Simulation summary

ScTaO3F2 (space group Pba2) / G0W0 from r²SCAN, before the exciton / calculated G0W0 band gap without excitonic effects: 4.80 eV